formula; symmetry; case; method; remark; result
gamma-InSe; R3m, #160; Sr at the In position (site 1 of 2), 1/14 substitution; rVV10; -; computed gap between the highest occupied and lowest unoccupied levels 0.000 eV
Sc4CSb2; I4/mmm, #139; -; SCAN+rVV10; -; electronic density of states near the Fermi level (within about 0.4 eV) 0.728 states/eV per atom
YAgCu; I4mm, #107; (1 1 0)-oriented surface, slab thickness = 10.0 Å; OFR2; doubtful: it includes the strain energy of another functional's geometry; surface energy per unit area 1.07 J m⁻²
VSn2S2Se4; Cm, #8; -; HSE06+D3(BJ); doubtful: it includes the strain energy of another functional's geometry; formation energy -0.52 eV/atom